Calculated properties

Compound, System, Theory, Remark, Result
otherwise H-covered Si(001) with a (2×1) reconstruction, "reaction Ge2H6(g) → GeH3* + GeH3* (dissociative adsorption) at neighbouring atoms of two dimers in one row (bare Si and bare Si), surface cell area 2.36 nm²", HSE06-D3(BJ)//r2SCAN+rVV10, not checked against measurements, adsorption energy before reaction (negative if bound) -0.65 eV; reaction energy from separated reactants to product -2.98 eV
α-cristobalite SiO2(101) with 4.9 single silanols per nm², "reaction O-SiMe2(NMe2)* + H2 → O-SiHMe2* + HNMe2 (co-reactant's ligand exchange; following O-H* + SiMe2(NMe2)2 → O-SiMe2(NMe2)* + HNMe2; the grafted Si is bonded to one O of the surface), 1.63 nm² cell", ωB97M-V//r2SCAN+rVV10 with a CCSD(T) cluster correction, not checked against measurements, "adsorption energy before reaction (negative if bound) -0.08 eV; energy of reaction between isolated reactants and isolated products 0.93 eV; product-complex energy relative to the separated reactants (products adsorbed, not yet desorbed) 0.68 eV; product desorption energy 0.26 eV"